When N_C-V_Si in 4H-SiC (4H polytype, charge 0, spin 3/2, on the hexagonal site of C and the quasi-cubic site of Si, about Cs symmetry, nucleus: C with 4 Si at 1.87 to 1.90 Å, 2.9 Å from the atom with the most spin, mean of 2 alike) is calculated with r2SCAN on HSE06 geometries (remark: a state with opposed spins is lower; not HSE06's ground state; in a test radical the isotropic part was over 25% off the all-electron value), the ¹³C Fermi contact term a is 7.77 MHz and the b(¹³C) (where A∥ = a + 2b) is 2.00 MHz. We ran r2SCAN on HSE06 geometries on the Mg_C defect in diamond (C) (charge -1, spin 1/2, about C3v symmetry, nucleus: C with 3 C at 1.48 to 1.49 Å and 1 Mg at 1.88 Å, with the most spin) (remark: in a test radical the isotropic part was over 25% off the all-electron value) and found that its ¹³C Fermi contact term a is 101 MHz and its b(¹³C) (where A∥ = a + 2b) is 62.5 MHz.